DFT results

- gaseous PtO(OH)⁻, triplet, anion of: hydroxooxoplatinum: ωB97X-D3(BJ) distance from the Pt centre to the nearest ligand O atom 1.773 Å, longest centre–ligand distance r$_{max}$(Pt–O) 1.971 Å, ∠O–Pt–O 180 °
- gaseous PtO2⁺, doublet, cation of: platinum dioxide: ωB97X-D3(BJ) distance from the Pt centre to the nearest ligand O atom 1.726 Å, longest centre–ligand distance r$_{max}$(Pt–O) 1.755 Å, ∠O–Pt–O 180 °
- gaseous Pt(acac)2⁻, doublet, anion of: bis(acetylacetonato)platinum: ωB97X-D3(BJ) distance from the Pt centre to the nearest ligand O atom 1.972 Å, longest centre–ligand distance r$_{max}$(Pt–O) 2.030 Å, smallest O–Pt–O bond angle 85 °, θ$_{max}$(O–Pt–O) 178 °